Calculated properties

gaseous MoOF3⁻, triplet, anion of: trifluorooxomolybdenum by ωB97M-V//ωB97X-D3(BJ) (remark: the singlet is spin-contaminated, so the true gap is probably about twice this) -> singlet energy relative to the triplet (without ZPE) 0.32 eV
rutile tin(IV) oxide, molybdenum on the tin site by r2SCAN with HSE06 band edges (remark: less sure for a partly filled d or f shell; the host's gap may be too narrow) -> ε(2+/+) − E_v 1.45 eV, E_c − ε(2+/+) 1.40 eV
α-quartz silicon(IV) oxide, complex formed by magnesium on the silicon site and arsenic on the silicon site, charge 0, spin 1/2, about C1 symmetry, nucleus: O with 2 Si at 1.61 to 1.62 Å, 2.62 Å from the atom with the most spin by r2SCAN on HSE06 geometries (remark: HSE06, which gave the structure, may spread the hole too far; in a test radical the isotropic part was over 25% off the all-electron value) -> isotropic ¹⁷O HFCC -8.91 MHz, ¹⁷O axial hyperfine parameter b with A∥ = a + 2b -3.51 MHz
the gas-phase silylation Zn(CH3)2 + Si2H6 → Zn(SiH3)(CH3) + SiH3CH3 by ωB97M-V//ωB97X-D3(BJ) (remark: not checked against measurements) -> enthalpic barrier at 298 K from infinitely separated reactants along the singlet reaction path 152.2 kJ/mol
cuprite (red copper oxide), silicon on the oxygen site by G0W0 from r2SCAN + r2SCAN relaxation energies (remark: spin-orbit coupling matters here, and is left out; a charge may not be stable; the carriers probably lie mostly on the host's atoms; not converged with the cell's size; not checked against measurements) -> ε(0/−) − E_v 1.23 eV, ε(−/2−) − E_v 1.52 eV
Ti at the Σ5 (310)[001] symmetric tilt grain boundary in bcc Mo, substituting for Mo 1.2 Å from the boundary plane, one solute atom per 0.78 nm² by r2SCAN meta-GGA (remark: this method missed its lab check) -> energy change on moving the solute from a substitutional site in bulk Mo to the segregation site 0.13 eV
an intermediate of the gas-phase ligand exchange ZnCl2 + Al(CH3)3 → Zn(CH3)Cl + Al(CH3)2Cl, singlet, with both the old and the new bonds by ωB97X-D3(BJ) -> Zn–Cl separation for the bond that undergoes scission in the reaction 2.30 angstrom, bond order (Mayer) of the Zn–Cl bond broken on going from reactants to products 0.63, Al–C separation for the bond that undergoes scission in the reaction 2.20 angstrom, bond order (Mayer) of the Al–C bond broken on going from reactants to products 0.47, separation of the zinc and carbon atoms between which the reaction forms a bond 2.07 angstrom, Mayer bond order of the Zn–C bond formed in the reaction 0.71
amorphous SiO_x (x = 1.75) in a supercell of composition Si40O70, reaction Si-Si + HF → Si-F + H-Si of one molecule with one Si-Si bond, at one 2.35 Å bond picked for a low product, with the attacked Si bonded to 3 O and 1 Si, and the leaving Si to 3 O and 1 Si at angles of 106°, 111° and 113° to the bond by PBE0-D3(BJ) on r2SCAN+rVV10 geometries (remark: the glass is a bond-switching model) -> computed zone-center band gap of the bare supercell before adding the molecule 6.37 eV, computed E_g(Γ) of the cell in the reactant complex 6.38 eV, computed HOMO–LUMO gap of the transition-state cell at Γ 6.40 eV, computed Γ–Γ gap of the periodic cell in the product configuration 6.41 eV
GaN (gallium mononitride), nitrogen-on-gallium antisite, spin-polarized, total moment 1 μB at charge state +1 and 0 μB at charge state 0 by r2SCAN meta-GGA (remark: such barriers missed their lab check, and real ones can be far lower) -> classical electron capture barrier at charge +1 from the configuration coordinate diagram 0.10 eV, nonradiative electron capture barrier in the Marcus approximation, charge state +1 before capture 0.06 eV, ΔE_b for h⁺ capture (Marcus), initial charge state 0 0.26 eV
reaction HF + GeF3(GeH3) → GeF4 + GeH4 in aqueous solution, 1 molar in pure water, molecules treated as undissociated, explicit solvent omitted by r2SCAN-D4/SMD//B3LYP-D4 (remark: checked against only a few measurements; the continuum hydrates HF too weakly) -> G(products) − G(reactants) at 25 °C 25.8 kJ/mol
bare Ir(111), C atom (in C4H10NSi; bonded to 3 H and C; one of 2 alike) of reacted SiH3(NEt2) (split into C4H10NSi (on Ir) and 3 × H (on Ir)), coverage 0.98 per nm² by r2SCAN ΔSCF on r2SCAN+rVV10 geometries (remark: its lab check passed, but had no case like this; other products may be lower; the hole is probably overscreened in this small cell; a charge-transfer final state, so the main line may lie higher) -> Fermi-referenced C 1s XPS binding energy calibrated to a single measured peak 284.59 eV
amorphous phase of In-Ga-Zn-O with 3:2:1 cation stoichiometry, O atom (bonded to 2 In and 2 Ga at 1.90 to 2.41 Å), non-defective cell, melt-quench realization 1 by r2SCAN with semicore states (remark: such values missed their lab check; a learned potential made the glass) -> nuclear quadrupole coupling constant C_Q of ¹⁷O 3.62 MHz